DFT results

Formula & Symmetry & System & Theory & Remark & Result & measured \\
\hline
ordered Na$_{0.5}$Li$_{0.5}$TaO$_{2}$ & P$\bar{3}$m1 & Na$_{\mathrm{Li}}^{0}$ defect, 32-atom supercell at -0.8% equibiaxial strain parallel to (0001), pure elements as reservoirs & PET-OMat-S (machine-learned potential) & - & defect formation enthalpy ΔH$_{f}$ 1.04 eV & - \\
ordered SnS$_{1.25}$Te$_{0.75}$ & Cm & - & DFT-PBEsol & - & density of states N(E) averaged over approximately E$_{F}$ ± 0.4 eV 0.195 states/eV per atom & - \\
ordered In$_{0.5}$Ga$_{0.5}$Sb$_{0.5}$As$_{0.5}$ & P3m1 & (11$\bar{2}$0) facet, 8.5-Å-thick slab & DFT (LDA) & - & calculated bandgap 0.95 eV & - \\
ordered HgS$_{0.5}$Se$_{0.5}$ & Pmc2$_{1}$ & (110) facet, 3.7-Å-thick slab & DFT-PBEsol & - & average nearest-neighbor distance ⟨d$_{NN}$⟩ 2.496 angstrom; film thickness measured between the outermost atomic centers 1.997 angstrom; smallest interatomic separation 2.455 angstrom & - \\
NiFeP & P$\bar{6}$2m & Fe$_{\mathrm{P}}^{0}$ defect (next to 3 Fe and 6 Ni), simulation box of 27 atoms & DFT-PBE & - & average outward movement of the atoms coordinating the defect site 0.068 angstrom; max. displacement of host atoms 0.096 angstrom & - \\
TaVO$_{4}$ & Pmn2$_{1}$ & - & AM05+U & - & calculated bandgap 0.00 eV & - \\
GaAlInSc$_{3}$N$_{6}$ & Cm & - & DFT (LDA) & doubtful: it includes the strain energy of another functional's geometry & ΔH$_{f}$ -1.40 eV/atom & - \\
ordered Mg$_{0.5}$Zn$_{0.5}$Se & P3m1 & Mg$_{\mathrm{i}}^{0}$ defect, simulation box of 36 atoms & DFT (LDA) & doubtful & total spin magnetic moment of the cell 0.000 Bohr magnetons & - \\
Cd$_{4}$AgAuLi$_{2}$ & R3m & Va$_{\mathrm{Cd}}^{0}$ defect (next to 1 Ag, 1 Au and 6 Li), vs. pure elements, 32 atoms/cell & MACE-MPA-0 (machine-learned potential) & - & defect formation enthalpy ΔH$_{f}$ 0.69 eV & - \\
BeHgCdTe$_{3}$ & P3m1 & - & HSE06@PBE & - & calculated bandgap 1.07 eV & - \\
IrO2 & Pa-3 & (110) surface, 3.4 Å film & DFT-PBEsol & - & surface formation energy 1.97 J/m2 & - \\
TiHfN & Cmmm & - & DFT (r2SCAN) & - & density of states N(E) averaged over approximately E$_{F}$ ± 0.2 eV 0.425 states/eV per atom & - \\
TiMo & Cmmm & neutral Ti-on-Mo antisite, 32-atom cell, Ti-rich & r2SCAN+D3(BJ)-ATM & doubtful: it includes the strain energy of another functional's geometry & defect formation enthalpy ΔH$_{f}$ 0.00 eV & - \\
thorium oxyselenide & P4/nmm & (100) facet, 4.0-Å-thick slab & SevenNet-l3i5 (machine-learned potential) & - & surface formation energy 0.48 J/m2 & - \\
CoCu & P-6m2 & (11-20) surface, 7.4 Å film & DFT-PBEsol & doubtful & spin polarisation near the Fermi level -70.00 % & - \\
molybdenum & - & (001) facet, 11.0-Å-thick slab & WC & - & WF 3.96 eV & work function 4.53 eV (bcc, single crystal, (001) face) \\
Sb$_{4}$SeS$_{3}$I$_{4}$ & Pm & - & DFT-PBEsol & - & mean S–neighbor distance (3 nearest neighbors) 2.625 angstrom; mean Se–neighbor distance (3 nearest neighbors) 2.744 angstrom & - \\
AlGaTeO$_{6}$ & P$\bar{4}$2$_{1}$m & (100) facet, 6.9-Å-thick slab & DFT-PBE & - & E$_{vac}$ − E$_{VBM}$ 7.74 eV & - \\
Al$_{2}$GaP$_{2}$N & Imm2 & (100) facet, 9.0-Å-thick slab & DFT-PBEsol & - & average nearest-neighbor distance ⟨d$_{NN}$⟩ 2.121 angstrom; film thickness measured between the outermost atomic centers 7.998 angstrom; smallest interatomic separation 1.858 angstrom & - \\
ordered In$_{0.6}$Al$_{0.4}$P$_{0.2}$As$_{0.8}$ & Cm & - & DFT-PBEsol & - & cell length a 7.204 angstrom; b 4.160 angstrom; unit-cell edge length c 17.16 angstrom & - \\
TiSiCO$_{6}$ & P2 & - & DFT-PBEsol & - & crystal density 2.540 g/cm3; average nearest-neighbor distance ⟨d$_{NN}$⟩ 1.506 angstrom; cell length a 4.759 angstrom; b 5.536 angstrom; unit-cell edge length c 5.088 angstrom; conventional unit-cell parameter β 116.2 ° & - \\
InSb$_{3}$Te$_{6}$ & Cm & two-dimensional (2D) nanosheet, layer count 1 & PBE+D3(BJ) & - & calculated bandgap 0.25 eV & - \\
SnHfSe$_{4}$ & P2/m & two-dimensional (2D) nanosheet, 2 layers thick & DFT (LDA) & - & density of states N(E) averaged over approximately E$_{F}$ ± 0.2 eV 0.233 states/eV per atom & - \\
WTaS$_{2}$Se$_{2}$ & P$\bar{6}$m2 & In$_{\mathrm{Ta}}$ defect, substituted fraction x = 1/4 & DFT (r2SCAN) & - & density of states N(E) averaged over approximately E$_{F}$ ± 0.4 eV 0.218 states/eV per atom & - \\